Calculated properties

| Formula | Symmetry | Method | Result |
|---|---|---|---|
| AuAsF6 | C2/c | r2SCAN meta-GGA | computed V(dE_g/dV) 2.37 eV; computed volume deformation potential of the minimum direct band gap 2.05 eV |
| γ-Hf(H2PO4)(PO4)·2H2O | - | HSE06 hybrid DFT | computed band gap 7.31 eV |
| Sn6PTe3S2 | C2/m | r2SCAN+rVV10 | electron occupation of the 5s subshell per tin atom 1.8; E_F-referenced center of mass of the occupied Sn 5s partial DOS -6.14 eV; electron occupation of the 5p subshell per tin atom 1.9; electron occupation of the 3p subshell per phosphorus atom 3.7; E_F-referenced center of mass of the occupied P 3p partial DOS -3.29 eV; electron occupation of the 5s subshell per tellurium atom 1.8 |
| NbNiIrGa | I-4m2 | r2SCAN meta-GGA | electric field gradient (EFG) V_zz at niobium nuclei 1.92 ×10²¹ V/m²; Nb quadrupolar asymmetry parameter η_Q 0.00; unsigned quadrupole coupling constant (QCC) of Nb 14.8 MHz; position of the highest-frequency peak in the niobium NQR spectrum 2.47 MHz; electric field gradient (EFG) V_zz at nickel nuclei -4.95 ×10²¹ V/m²; Ni quadrupolar asymmetry parameter η_Q 0.00 |